W at the Mo(110)/Si-terminated 3C-SiC(111) coincidence interface, solute coverage 1 atom per 0.84 nm², 6:5 coincidence cell, 19.5° rotation, SiC strained 2.3% and 0.2% by r²SCAN (remark: not checked against measurements; an idealized interface, with no sites tried inside the SiC) → segregation energy from a substitutional site in bulk Mo (negative if bound) (most stable site) 0.00 eV
monoclinic HfO<sub>2</sub>, La on the Hf site (LaHf), spin-polarized, total moment 1 μB at charge state 0 and 0 μB at charge state -1 by HISS + one-dimensional multiphonon theory with HSE06 coupling (remark: the host also self-traps holes; near or past the s-wave limit, so it only shows fast capture; such values missed their lab check badly, and real capture can be far faster) → direct multiphonon capture cross-section at 300 K (hole capture at charge -1) 1.5e-13 cm²
3-hexyne adsorbed on amorphous SiO2 with 4.1 OH per nm², molecular adsorption, coverage 0.69 nm⁻² by r2SCAN+rVV10 (remark: this method missed its lab check; one small patch, and a learned potential made the glass; the surface is metastable, as it has a lower form) → adsorption energy (negative if bound) -0.88 eV
(100) boundary between ferroelectric domains with polarizations 180° apart in tetragonal PbTi<sub>0.833</sub>Hf<sub>0.167</sub>O<sub>3</sub>, 180-site random alloy, single realization by HSE06 on r2SCAN+rVV10 geometries (remark: not checked against measurements; may not be converged with the cell's length) → mean barrier for the wall to move one step, held flat 76 mJ/m²
3C-SiC, Ca on the Si site (CaSi), defect conc. 1E20/cm3, q = +1, 3 unpaired e⁻, excl. free-carrier scattering by HSE06 (partly with r2SCAN force constants) + T-matrix and Boltzmann transport (remark: the same calculation in r2SCAN missed its lab check on dopants that give free carriers; the defect's scattering is probably a little low; leaves out scattering by the defect's spin or reorientation; may not be converged in the phonon mesh; from a small supercell, whose images affect the defect strongly) → lattice thermal conductivity at 200 K 193 W/(m K), lattice thermal conductivity at 400 K 138 W/(m K), lattice thermal conductivity at 600 K 107 W/(m K)
gaseous Hf(vinyl)(OMe)3, name: trimethoxo(vinyl)hafnium by ωB97X-D3(BJ) → Hirshfeld charge on the Hf atom 0.83 e, Hirshfeld charge on the vinyl ligand -0.22 e, Hirshfeld charge on each methoxo ligand -0.20 e
gas-phase dissociative ionization e⁻ + InEt2Cl → InEt2⁺ + Cl + 2 e⁻ by PBE0-D3(BJ)//ωB97X-D3(BJ) (remark: not checked against measurements) → thermochemical threshold energy at 0 K 9.94 eV
Zn impurity at the (10-12) symmetric tilt boundary with [1-210] tilt axis in hexagonal close-packed Ru, areal solute density 1/0.69 nm⁻² by GGA-PBEsol (remark: only its sign in r2SCAN was checked against measurements) → Rice-Wang change in the work of separation per solute atom (negative if embrittling) (solute at its most stable site on either fracture surface) -1.25 eV
gas-phase dissociation GaCl3(PMe3) → GaCl2(PMe3) + Cl by B2GP-PLYP-D3(BJ)//ωB97X-D3(BJ) (remark: not checked against measurements) → bond dissociation energy at 0 K 4.51 eV
bare silicon (001) surface with a 2×1 reconstruction, band of the Si-H stretch of SiH bonded to Ge and two Si (one mode per cell) at the reacting site after the step SiH3CH3(g) → SiH2CH3* + H* (at the two atoms of one dimer (bare Si and bare Ge)), cell area 2.4 nm² by GGA-PBEsol (remark: not checked against measurements; the product may have lower forms) → infrared intensity (per cell, field normal to the surface) 8.1 km/mol
gas-phase dissociative electron attachment e⁻ + AlH3(PMe3) → AlH2(PMe3)⁻ + H by ωB97M-V//ωB97X-D3(BJ) (remark: not checked against measurements) → thermochemical threshold energy at 0 K 3.07 eV
c-BN, Cr interstitial (Cr<sub>i</sub>) by HSE06 (remark: a lower state may be missing; this method missed its lab check on levels) → emission width at 300 K (hole capture at charge 0) 0.70 eV
Y<sub>3</sub>Pt<sub>2</sub>Ga<sub>9</sub> (space group Immm, no. 71), r²SCAN geometry, a < b < c setting by r²SCAN → ballistic conductance per area (across the (111) plane) 0.413 ×10¹⁵ S/m²
Si–O bond cleavage in Si(OH)<sub>3</sub>-OPO(OH)<sub>2</sub> (a cluster model of phosphosilicate glass) by HF<sub>2</sub>⁻ in aqueous solution, plus 3 explicit H2O, etchant conc. 1 M, proceeding associatively by DLPNO-CCSD(T)/CBS//B3LYP-D4 plus ωB97M-V/SMD solvation (remark: this method missed its lab check) → Gibbs energy barrier at 25 °C (largest rise from the reactants or any minimum reached first) 31.2 kJ/mol, log10 of the Eyring rate per bond in s⁻¹ (25 °C, 1 mol/L of etchant) 7.3
Se-atom loss from Se(CF<sub>3</sub>)⁻ to give CF<sub>3</sub>⁻ in the gas phase by ωB97M-V//ωB97X-D3(BJ) (remark: not checked against measurements) → dissociation energy at 0 K 3.75 eV
formation of MoN* and H* from Mo(NH)* on the Mo/N-terminated β-Mo<sub>2</sub>N(001) slab by optB88-vdW//rev-vdW-DF2 (remark: the same calculation in rev-vdW-DF2 missed its lab check; the program warned about an electronic state) → activation barrier from the adsorbed reactant 0.93 eV
an isolated pair of neutral He and Tl atoms, lowest electronic state found by scalar-relativistic r2SCAN → energy of the next electron configuration found above the lowest (0.5 Å apart) 0.17 eV, energy of the next electron configuration found above the lowest (0.6 Å apart) 0.12 eV, energy of the next electron configuration found above the lowest (0.7 Å apart) 0.07 eV, energy of the next electron configuration found above the lowest (0.8 Å apart) 0.46 eV, energy of the next electron configuration found above the lowest (2.2 Å apart) 0.95 eV, energy of the next electron configuration found above the lowest (2.4 Å apart) 0.67 eV
single Ru_Ir defect on a site 2.2 Å under the stepped (211) surface of Ir by BEEF-vdW on rescaled rev-vdW-DF2 geometries (remark: the same calculation in rev-vdW-DF2 missed its lab check on pure metals) → substitution energy (Ru taken from solid Ru, Ir returned to solid Ir) -0.20 eV, segregation energy (from the like site 4.6 Å deep, negative if this site is favored) -0.04 eV
β-Si3N4(0001) with 6.0 OH and 6.0 NH per nm², reaction O-[C3H9Si]* + HfCl4 → O-HfCl3* + [C3H9Si]Cl at a full inhibitor layer of (dimethylamino)trimethylsilane (bound by SiMe3(NMe2) + H* → SiC3H9* + C2H7N; 2.0 per nm²), 1.50 nm² cell by rev-vdW-DF2//r2SCAN+rVV10 (remark: not checked against measurements; the slab has a lower form) → transition-state energy (relative to the separated reactants) 1.74 eV, activation barrier (from the adsorbed state) 1.99 eV, reaction energy (from the separated reactants to the adsorbed products) 0.64 eV, reaction energy (from the separated reactants to the separated products) 0.80 eV
cristobalite-like GeSe2 (space group I-42d), C on Se's site by G0W0@r2SCAN + r2SCAN+rVV10 relaxation energies (remark: not converged with the cell's size; not checked against measurements) → transition level above valence band (0/-1) 0.96 eV, transition level above valence band (-1/-2) 1.69 eV
hydrogen loss from adsorbed CH<sub>2</sub>CHCCH (CH<sub>2</sub>CHCCH* → CHCHCCH* + H*) on the Ni/Si-terminated NiSi(010) slab with bulk axes b < a < c by rev-vdW-DF2 → C-H distance in the transition state (breaking bond) 1.64 Å, magnitude of the transition state's imaginary frequency (rigid slab) 681 cm-1, net Bader charge on the adsorbate in the transition state -2.08 e, zero-point correction to the forward barrier -0.18 eV
gaseous Co(iPr-amd)2, iPr-amd: N,N'-diisopropylacetamidinato by PBE0-D3(BJ) → shortest Co-N distance (centre to ligand) 2.012 Å, longest Co-N distance (centre to ligand) 2.016 Å, intrinsic atomic orbital charge on the central Co 1.19 e, Bader charge on the central Co 1.22 e
TiN(111) covered by a complete O layer continuing the N sublattice, with H on one third of the O atoms, reaction O-H* + HfCl4 → O-HfCl3* + HCl, 0.93 nm² supercell by rev-vdW-DF2//r2SCAN+rVV10 (remark: not checked against measurements; other bonds change too) → reaction energy (from the separated reactants to the adsorbed products) -1.36 eV, reaction energy (from the separated reactants to the separated products) -1.12 eV, desorption energy of the gaseous product 0.24 eV
Ru(CH2C(CH)CH2) adsorbed on Al-terminated RuAl(100) precovered with 1.9 tmm per nm², 1.07 nm² cell, tmm: trimethylenemethane by optB88-vdW//rev-vdW-DF2 (remark: the same calculation in rev-vdW-DF2 missed its lab check on clean surfaces) → formation energy (against Ru(s), CH4(g) and H2(g)) 4.57 eV, change in adsorption energy from the clean surface (positive if weaker) -0.15 eV
Zn/Zr co-substituted wurtzite AlN with cation-site fractions of 16.7% Zn and 16.7% Zr, (0001) film, equibiaxial strain +1%, one SQS realization, cell contents Al<sub>32</sub>Zn<sub>8</sub>Zr<sub>8</sub>N<sub>48</sub> by LDA (remark: not checked against measurements) → longitudinal sound speed along c at open circuit 8.11 km/s
PH* → H* + P* on Rh(111) by harmonic transition-state theory on rev-vdW-DF2 (remark: this method missed its lab check on barriers; the saddle is mainly another motion than the bond's breaking) → log10 of the forward rate constant in s⁻¹ (200 °C) 10.0, log10 of the forward rate constant in s⁻¹ (300 °C) 10.6, log10 of the forward rate constant in s⁻¹ (400 °C) 11.0, log10 of the backward rate constant in s⁻¹ (300 °C, per site at unit coverages) 5.2
La on the Hf sublattice at the 180° domain boundary on (010) in polar orthorhombic Hf<sub>0.5</sub>Zr<sub>0.5</sub>O<sub>2</sub> (Pca2_1, No. 29), with the tetragonal pattern kept and the polar layers in register, cations ordered in planes that alternate along c, at -2% biaxial strain across the polar axis, charge -1, defect at (0, 0, 0) of the non-polar parent's cell, one defect per 53 Å² of wall, wall moving with oxygen staying in its cation tetrahedron by HSE06 on r2SCAN+rVV10 geometries (remark: not checked against measurements) → barrier for the same area of wall without the defect 0.098 eV
wurtzite ZnO with Mg on 50% of the cation sites, (0001) film at +2% biaxial strain, one quasi-random Zn24Mg24O48 cell, single domain by LDA (remark: not checked against measurements) → elastic constant C11 204 GPa, elastic constant C12 116 GPa, elastic constant C13 110 GPa, elastic constant C33 129 GPa, elastic constant C44 52 GPa
bare α-Al<sub>2</sub>O<sub>3</sub> (0001) substrate, surface O atom (bonded to 3 Al, and to Ti of the adsorbate; 0.1 Å below the adsorbate-free surface's top heavy atom; one of 3 alike) beside intact adsorbed Ti(OiPr)4, adsorbed at an areal density of 0.73/nm² by r2SCAN ΔSCF on r2SCAN+rVV10 geometries (remark: its lab check passed, but had no case like this) → core-level O 1s binding energy (from the vacuum level of the adsorbate-free surface, calibrated to one measured line) 535.66 eV, core-level O 1s binding-energy shift (relative to the substrate's own line) 0.32 eV, initial-state part of the O 1s shift (relative to the substrate's own line) 0.42 eV, final-state (screening) part of the O 1s shift (relative to the substrate's own line) -0.10 eV
clean Si-Co-Si trilayer-terminated CoSi<sub>2</sub>(111), Zr atom (bonded to 3 N and 5 C) of intact adsorbed ZrCp(NMe2)3, adsorbed at an areal density of 0.91/nm² by PBEsol ΔSCF on r2SCAN+rVV10 geometries (remark: not checked against measurements; less sure for a transition metal in a compound) → core-level Zr 3d5/2 binding-energy shift (relative to Zr bonded to 3 N and 5 C in gaseous ZrCp(NMe2)3, after adding the adsorbate-free surface's work function) 0.88 eV
the gas-phase addition MoO2(acac)2 + H2 → Mo(acac)2(OH)2, acac: acetylacetonate by transition-state theory with Eckart tunneling on PW6B95-D3(BJ)//ωB97X-D3(BJ) (remark: not checked against measurements; needs a change of spin, so may be far slower; may be far slower at low pressure; a path in another spin may be far faster) → log10 of the rate constant in cm³ molecule⁻¹ s⁻¹ (100 °C, singlet path, high-pressure limit) -35.9, log10 of the rate constant in cm³ molecule⁻¹ s⁻¹ (200 °C, singlet path, high-pressure limit) -31.7, log10 of the rate constant in cm³ molecule⁻¹ s⁻¹ (300 °C, singlet path, high-pressure limit) -28.6, log10 of the rate constant in cm³ molecule⁻¹ s⁻¹ (400 °C, singlet path, high-pressure limit) -26.3
amorphous InGaZnO4 (cooled at 3 K/ps), O atom (bonded to 3 In and 1 Zn; 3.70 Å from the defect) at an O vacancy holding one H (charge -1; as H on metal; the missing O was bonded to 2 Ga and 1 Zn; nearest metals Ga at 1.6 Å, Zn at 1.7 Å, Ga at 2.1 Å, Ga at 3.1 Å and Zn at 3.5 Å) by HSE06 on r2SCAN geometries (remark: such values missed their lab check; a learned potential made the glass; it may ionize in a larger cell; metals trap two of the electrons, and in HSE06 such forms are almost never as stable as charge +1) → quadrupole coupling C_Q of ¹⁷O -2.71 MHz